Calculated properties

With r2SCAN+rVV10, we obtain for the (112) surface of ZrNi2Al4Si (I4/mmm) (no spin) a surface formation energy of 1.94 J/m².
With PBEsol, we obtain for AcMg$_2$In (Fm$\bar{3}$m, #225) a mass density of 6.08 g cm⁻³, an energy above the lowest-energy combination of other phases of 164 meV/atom and a DOS(E$_F$) of 0.38 per eV per atom.
With HSE06, we obtain for Zr$_3$Pt$_3$Sb$_4$ (I$\bar{4}$3d, #220) a computed E$_g$ of 1.10 eV.
Calculations on Ni$_3$In$_2$S$_2$ (R$\bar{3}$m, #166) with r2SCAN yield a B$_0$ of 86 GPa.